{"formula": "KYC4(010) surface", "sg": "C2/m, no. 12", "case": "slab thickness = 9.7 Å", "xc": "LDA", "electron affinity [eV]": 3.4}
{"formula": "rhombohedral chromium trichloride", "sg": "R-3, no. 148", "case": "two-dimensional structure, 2-layer stack", "xc": "LDA", "largest on-site spin moment [μB]": 2.878}
{"formula": "iridium dioxide(001) surface", "sg": "P42/mnm, no. 136", "case": "slab thickness = 4.7 Å", "xc": "MACE-MPA-0 (machine-learned potential)", "surface energy [J m-2]": 2.1}
{"formula": "Janus PtSSe", "sg": "P3m1, no. 156", "case": "two-dimensional structure, 3-layer stack", "xc": "rev-vdW-DF2", "remark": "doubtful", "near-Fermi-level density of states (DOS, window half-width ≈ 0.2 eV) [states/eV per atom]": 0.150}
{"formula": "In2TeSe", "sg": "Cm", "case": "sheet, 2 layers", "xc": "r2SCAN+D3(BJ)", "cleavage energy [J m-2]": 0.2}
{"formula": "TiTa", "sg": "Cmmm", "case": "(010) surface, 13.7 Å film", "xc": "RPBE", "electron work function [eV]": 4.0}
{"formula": "ZrTiN2(110) surface", "sg": "P4/mmm, no. 123", "case": "slab thickness = 8.9 Å", "xc": "PBE", "average nearest-neighbor distance [Å]": 2.130, "vertical distance between the film's topmost and bottommost nuclei [Å]": 6.834, "shortest interatomic distance [Å]": 2.011}
{"formula": "orthorhombic indium monosulfide(001) surface", "case": "slab thickness = 5.9 Å", "xc": "MACE-MPA-0+D3(BJ) (machine-learned potential)", "surface energy [J m-2]": 0.8}